{"compound": "VN (vanadium nitride)", "space_group": "P-6m2", "system": "Y dissolved, rich limits set by the pure elements or spontaneous vacancies, ignoring other compounds", "method": "RPBE on r2SCAN geometries", "remark": "the same calculation in r2SCAN missed its lab check; a structure wasn't relaxed in its final electronic state; this route is in doubt", "activation energy for V-vacancy-mediated diffusion at equilibrium under V-rich conditions, referenced to the most stable site [eV]": 5.53, "equilibrium activation energy for diffusion by the V vacancy mechanism, relative to its most stable site (N-rich limit) [eV]": 3.58}